Calculated properties

NaF(100) on orthorhombic BiVO$_4$(010) by r2SCAN+rVV10 with HSE06 band edges -> valence offset (film less substrate) -1.68 eV, conduction offset (film less substrate) 3.61 eV
KCl(110)/SiGe(110) by r2SCAN+rVV10 -> work of separation 0.365 J/m², shortest distance across 2.18 Å, interface dipole -1.48 eV
R-3m PdCoO2(0001) on Cmmm BiTi8O7(010) by r2SCAN+rVV10 -> work of separation 4.11 J/m², shortest distance across 2.22 Å, contact potential 1.43 eV
Sr$_2$CaCd$_2$Sb$_2$F$_4$ (I4/mmm, no. 139) by derived from HSE06 and from an estimate of the branch point (r2SCAN+rVV10) -> shifted height of the branch point above the valence-band top -0.75 eV